First-principles data

DFT-PBEsol run on Ta5VRhNi (P1), P1 ordered phase, 50% dissimilar pairs finished: density of states within about 0.4 eV of the Fermi energy = 0.938 states/eV per atom, relative energy E_rel (reference: Pmm2 ordering) = 4.313 meV per atom
LAK run on TiWS3Se (P3m1), cell parameters taken from NbWS3Se finished: density of states within about 0.4 eV of the Fermi energy = 0.262 states/eV per atom
mBEEF run on C24H12Cl4N4O2S8 (P-1), at 0.5 gigapascals finished: density of states within about 0.4 eV of the Fermi energy = 0.079 states/eV per atom
DFT-PBEsol run on La4CuO7 (C2/m), at 10 GPa finished: density of states within about 0.4 eV of the Fermi energy = 0.059 states/eV per atom
DFT (LDA) run on TiNb3S8 (P-3m1), biaxially strained by -3% in the (0001) plane, cell otherwise fixed finished: density of states within about 0.4 eV of the Fermi energy = 0.457 states/eV per atom
BEEF-vdW run on Co5Al6 (Immm) finished: density of states within about 0.4 eV of the Fermi energy = 0.479 states/eV per atom
hybrid DFT (HSE06) run on Ca3Ta2O3Te4 (P6_3) (remark: doubtful: the average over energy may be far from the value at the Fermi level itself, and can even change the other way) finished: density of states within about 0.4 eV of the Fermi energy = 0.260 states/eV per atom
v2-sregTM run on Au4In3Sb (P2/c) finished: density of states within about 0.4 eV of the Fermi energy = 0.344 states/eV per atom
rev-vdW-DF2 run on As10Te3 (R-3m), at 6 gigapascals (remark: doubtful) finished: density of states within about 0.4 eV of the Fermi energy = 0.243 states/eV per atom
DFT (r2SCAN) run on Co2Si3 (P-4c2) finished: density of states within about 0.4 eV of the Fermi energy = 0.595 states/eV per atom
DFT (r2SCAN) run on LiCd3Ta2Pd18 (I4mm) finished: density of states within about 0.4 eV of the Fermi energy = 0.666 states/eV per atom
OFR2 run on URh2Ge2 (I4/mmm) finished: density of states within about 0.4 eV of the Fermi energy = 0.876 states/eV per atom, largest on-site spin moment = 2.273 Bohr magnetons
DFT-PBEsol run on Sr3Zn6Sn3PbGe2 (Fmm2) finished: density of states within about 0.4 eV of the Fermi energy = 0.291 states/eV per atom
DFT (r2SCAN) run on orthorhombic perovskite CaVO3, at 4 gigapascals finished: density of states within about 0.4 eV of the Fermi energy = 0.362 states/eV per atom, degree of spin polarisation around EF = 90.11 %, largest on-site spin moment = 1.015 Bohr magnetons
AM05 run on Nb3Ru5Ni4 (Pmmm), (100) plane strained biaxially by -1% finished: density of states within about 0.4 eV of the Fermi energy = 0.856 states/eV per atom
v2-sregTM run on Zr3HfSe2Te6 (P2/m), (010) plane strained biaxially by +2.4% finished: density of states within about 0.4 eV of the Fermi energy = 0.245 states/eV per atom